Crystal & Space group & Case & Functional & Phonon thermal conductivity in the a direction inside one 100 nm grain [W/(m·K)] & b-axis κ$_{ph}$ within one 100 nm crystallite [W/(m·K)] & c-axis lattice thermal conductivity of a single 100 nm grain [W/(m·K)] \\
\hline
CaSc$_{2}$O$_{4}$ (calcium scandate) & Cmcm & at 300 K & r2SCAN & 11 & 6.6 & 5.3 \\
bismuth gallium ruthenium oxide BiGaRuO$_{6}$ & P4$_{2}$nm & at 300 K & r2SCAN & 6.2 & 6.2 & 6.4 \\
strontium manganese oxide Sr$_{2}$Mn$_{3}$O$_{8}$ & C2/m & at 300 K & r²SCAN+U & 5.6 & 6.6 & 7.9 \\
MgAs$_{2}$O$_{6}$ & P$\bar{3}$1m & at 300 K & r2SCAN & 16 & 16 & 5.8 \\